Crystal	Symmetry	System	Theory	Remark	γ_surf [J/m2]
beta-K2SO4-type dirubidium molybdate	-	(010) slab	DFT-PBEsol	-	0.22
Al8As6S3	Cmc21	(010) slab	r²SCAN+rVV10	-	0.67
alpha-LiAlO2	R-3m	(10-17) surface	DFT-r2SCAN	-	1.25
Cu2MgSnTe4	I-42m	(110) slab	r²SCAN+rVV10	may be polar	0.53
NiIr2O6	P321	(12-31) surface	DFT-r2SCAN	-	1.78
MgNi2Pt9Zn4	Pmmm	(011) slab	DFT-r2SCAN	-	1.58
AgCuGaInS4	I-4	(101) slab, same orientation, cut at a different position	r²SCAN+rVV10	-	0.65
CaGaLa2	P4/mmm	(110) slab	DFT-r2SCAN	-	0.53
Fe2MnSi3	Cmmm	(131) slab	DFT-r2SCAN	-	1.50
strontium monogermanide	P21/c	(101) slab	DFT-r2SCAN	-	0.64
BeCo2OTi3	Fd-3m	(111) slab	DFT-r2SCAN	-	2.22
Ba2HgPd9	P-6m2	(11-21) slab	r²SCAN+rVV10	perhaps lowered by a distortion	1.42
BaCa3Co8GaGe7K	I4mm	(001) slab	r²SCAN+rVV10	-	0.24
Al2O6W	P321	(10-11) slab	DFT-r2SCAN	-	1.06
Mo3O8Zr	P3m1	(01-11) slab	DFT-r2SCAN	perhaps lowered by a distortion	1.73
BiCaO6VZn	P21/m	(012) slab	DFT-r2SCAN	-	0.70